Computed values

Task: estimate the HSE result for an IrCu(1 0 0) slab in C2/m, No. 12 (17.1 Å slab).
Answer: E_vac − EF 4.94 eV

Q: What does r²SCAN give for a ZrNb3CN3(11-20) slab in P3m1, No. 156 (4.6 Å slab)?
A: The E_vac − EF is 3.88 eV.

Task: estimate the HSE result for a TaWMo2(0 1 0) slab in Immm, No. 71 (11.2 Å slab).
Answer: E_vac − EF 4.72 eV

Q: What does LDA give for a Sc5Ir4Pd(1 1 0) slab in P4/mmm, No. 123 (4.5 Å slab)?
A: The E_vac − EF is 3.56 eV.

Task: estimate the HSE result for a CaCu4Zn4(1 0 1) slab in I4/m, No. 87 (7.6 Å slab).
Answer: E_vac − EF 3.94 eV

Q: What does HISS give for a (100) film of Fe4Pd4Ni5 (about 9 Å thick (on the ordered crystal's own axes), with Co for the outermost Fe) (remark: doubtful: the cells may be in different spin or electronic states, so their differences needn't come from the stated change)?
A: The E_vac − EF is 4.37 eV.

Task: estimate the r²SCAN result for an Ag4In5(1 0 0) slab in C2/m, No. 12 (15.0 Å slab).
Answer: E_vac − EF 4.15 eV

Task: estimate the r²SCAN result for the (10-10) surface of YPd2Si in P63/mmc (7.3 Å film).
Answer: E_vac − EF 3.63 eV

Q: What does HSE give for the (100) surface of BaCu2Si in Pmmn (6.2 Å film)?
A: The E_vac − EF is 3.12 eV.

Q: What does r2SCAN+SOC give for a Ba2Pd6AlSb(11-20) slab in R-3m, No. 166 (6.8 Å slab) (remark: doubtful: the cells may differ in a second way, such as a distortion that only some of them made, so their differences needn't come from the stated change)?
A: The E_vac − EF is 3.85 eV.

Task: estimate the GGA-PBEsol result for the (11-20) surface of MoNi2 in P6/mmm (10.1 Å film).
Answer: E_vac − EF 5.00 eV

Q: What does rev-vdW-DF2 give for a Ni2Zn2Ge(10-10) slab in P-3m1, No. 164 (13.6 Å slab)?
A: The E_vac − EF is 4.61 eV.